Computed values

[DFT-PBE] Al2GaSc2InN6 (space group Cm): mean electron effective mass = 0.32 electron masses
[AM05] MoRe3O12 (space group P4/mmm), neutral O vacancy (site 1 of 4), supercell size: 32 atoms: density of states within about 0.4 eV of the Fermi level = 0.274 states/eV per atom
[DFT-PBEsol] ditantalum carbide, (10-10) film, thickness ~8 Å, Ti replacing the outermost Ta atoms: mean distance to the nearest neighbour = 2.117 Å, height between the outermost atoms = 6.639 Å, distance from a replaced site to the nearest atom of the rest of the film = 2.051 Å
[DFT-PBE] InAu2Lu (space group Fm-3m): density of states within about 0.2 eV of the Fermi level = 0.419 states/eV per atom, mean Fermi velocity = 9.008 10⁵ m/s
[PBE+D3(BJ)] Zr2SSe2Te (space group Pm), sheet, 2 monolayers: mean distance to the nearest neighbour = 2.648 Å, height between the outermost atoms = 9.791 Å, mean spacing of the layers = 6.265 Å
[DFT-PBE] zinc tin nitride (space group Pca2_1), (100) facet, thickness t = 5.9 Å: surface energy = 1.0 J/m²
[DFT-PBEsol] CaPd2As2, (100) film, about 9 Å thick (on the ordered crystal's own axes), with P for the outermost As (remark: doubtful): density of states within about 0.2 eV of the Fermi level = 0.476 states/eV per atom
[DFT (LDA)] ordered In0.5Ga0.5S (space group R3m), substitutional Sb on the S site (next to 3 Ga), x_Sb = 25%: computed gap between filled and empty levels = 0.000 eV
[DFT-PBEsol] germanium, (111) facet, H-passivated thin film, t = 13.3 Å: computed band gap = 0.2 eV
[SevenNet-0 (machine-learned potential)] LiPSe2 (space group Cc), neutral Se vacancy (2-fold site), biaxially strained by +2.4% in the (100) plane (ordered-cell indices), supercell of 32 atoms, chemical potentials of the pure elements: formation energy = 0.5 eV
[HSE06@PBE] SnHfSi2O8 (space group Cmm2): computed widest gap near the Fermi level = 4.288 eV, computed gap between filled and empty levels = 4.288 eV
[DFT-PBE] SnPb2SSe2 (space group P3m1), (11-20) facet, thickness t = 4.3 Å: mean distance to the nearest neighbour = 2.745 Å, distance between the film's outermost nuclei = 2.072 Å, shortest distance between two atoms = 2.618 Å
[DFT-PBEsol] ordered W0.5Mo0.5N (space group P3m1), (11-20) facet, thickness t = 8.7 Å: mean distance to the nearest neighbour = 1.981 Å, distance between the film's outermost nuclei = 7.590 Å, shortest distance between two atoms = 1.926 Å
[DFT-PBE] orthorhombic platinum monogermanide, (001) facet, thickness t = 9.3 Å: mean distance to the nearest neighbour = 2.510 Å, distance between the film's outermost nuclei = 8.438 Å, shortest distance between two atoms = 2.473 Å
[SevenNet-0+D3(BJ) (machine-learned potential)] alpha-cristobalite SiO2 (space group P41212), (100) surface, 5.1 Å film: surface energy = 0.8 J/m² [measured: SiO2 (amorphous): mean surface energy = 0.27 J/m² (surface enthalpy)]
[GFN1-xTB (tight binding)] ordered AlAs0.875P0.125 (space group P3m1): volume = 22 Å³ per atom
[PBEsol+D3(BJ)] SnGe10Si (space group Pm), neutral Ge vacancy (site 7 of 10), supercell size: 24 atoms: density of states within about 0.4 eV of the Fermi level = 0.195 states/eV per atom
[rigid-ion Morse (force field)] 2H-CuScO2, (11-20) facet, thickness t = 4.9 Å: surface energy = 1.2 J/m²
[DFT (LDA)] SbVC2 (space group R3m), sheet, 4 monolayers (remark: doubtful): work function = 6.0 eV
[PBE+D3(BJ)] NbScN2Br2 (space group Pmm2), sheet, 1L (remark: doubtful): ionization potential = 6.9 eV
[PET-OMat-S+D3(BJ) (machine-learned potential)] CsGeBr2I (space group Pm), neutral Br self-interstitial, relative to the pure elements, supercell of 30 atoms: formation energy = -0.7 eV
[DFT-PBEsol] WSeTe, substitutional Sb on the W site in a sheet, site fraction 1/12 (remark: doubtful): work function = 4.9 eV
[DFT-PBEsol] MoWTaN3 (space group P3m1), neutral Ta vacancy, supercell size: 24 atoms: density of states within about 0.4 eV of the Fermi level = 0.356 states/eV per atom
[DFT-PBEsol] NbGa2SbO8 (space group Cm): lattice constant a = 12.43 Å, lattice constant b = 3.840 Å, lattice constant c = 6.574 Å